crystal & system & theory & remark & result \\
\hline
step in which adsorbed CH3N(CH)CHCN(CH2)CH3 and adsorbed O react to give adsorbed CH3N(C)CHCN(CH2)CH3 and adsorbed OH on Co(0001) & - & harmonic transition-state theory on r2SCAN+rVV10//rev-vdW-DF2 & the same calculation in rev-vdW-DF2 missed its lab check on barriers; its magnetic state may differ from rev-vdW-DF2's; close to its periodic image, so may depend on the cell's size & log10 of the forward rate constant in s⁻¹ (200 °C, per site at unit coverages) 0.9; log10 of the forward rate constant in s⁻¹ (300 °C, per site at unit coverages) 3.0; log10 of the forward rate constant in s⁻¹ (400 °C, per site at unit coverages) 4.6; log10 of the backward rate constant in s⁻¹ (300 °C, per site at unit coverages) 1.3 \\
strontium–molybdenum neutral-atom pair in isolation & lowest electronic state found, relative to the separate atoms & scalar-relativistic Hartree-Fock & not checked against measurements & interaction energy (1.4 Å apart) 41.07 eV; interaction energy (1.5 Å apart) 28.32 eV; interaction energy (1.6 Å apart) 19.90 eV; interaction energy (1.8 Å apart) 10.73 eV; interaction energy (2 Å apart) 6.403 eV; interaction energy (2.2 Å apart) 4.107 eV \\
amorphous In-Ga-Zn oxide (In:Ga:Zn = 4:1:1) & H atom (neighbours Ga at 1.79 Å (which has 4 O), In at 1.84 Å (5 O); nearest O at 2.47 and 2.49 Å) at an O vacancy holding one H (charge 0; as H on metal; the missing O was bonded to 1 In and 2 Ga; nearest metals In at 1.9 Å, Zn at 2.0 Å, In at 2.4 Å, In at 2.5 Å and Ga at 3.4 Å) & LAK on r2SCAN geometries & a learned potential made the glass; the structure isn't a minimum in HSE06; this form is never the stable one in HSE06 & net s spin on the atom (in its PAW sphere) 0.002 electrons \\
diamond(111), with one H on each top C atom & reaction C-H* + HfCl4 → C-HfCl3* + HCl (ligand exchange on a hydrogen-ended surface), 0.88 nm² cell & rev-vdW-DF2//r2SCAN+rVV10 & not checked against measurements & adsorption energy before reaction (negative if bound) -0.34 eV; reaction energy (from the separated reactants to the separated products) 2.43 eV; reaction energy (from the separated reactants to the adsorbed products, before desorption) 2.21 eV; desorption energy of the gaseous product 0.22 eV \\